{"formula": "near-interface Ge_Hf in an a-HfO2/a-SiO2 stack", "case": "site in the amorphous HfO2 film, 0.1 Å off interface 2, CN = 7 (O)", "xc": "TASK", "remark": "one site in one model; shallow levels aren't counted; includes a wider rearrangement of the stack", "stable charge with the Fermi level at the VBM of amorphous HfO2 [e]": 2, "stable charge with the Fermi level at the CBM of amorphous HfO2 [e]": -2}